DFT results

AcO3Sc in #167 by HSE -> theoretical band gap 5.76 eV